DFT results

optB86b-vdW gives BS (P-3m1, No. 164) a volume of 13.9 A^3/atom. DFT-r2SCAN predicts that Ru2Ni2La2PbSrO12 (R3, No. 146) has a shear modulus G of 55 GPa and a Young's modulus (Y) of 149 GPa.